Computed values

r2SCAN+rVV10 predicts that the reaction Ge-H* + PH2(tBu) → Ge-PH(tBu)* + H2 (PH2(tBu) = (tert-butyl)phosphine) on Ge(100)-(2×1):H with one H per dimer atom (1.28 nm² periodic slab model) has a length of the new P-Ge bond in the product of 2.33 Å.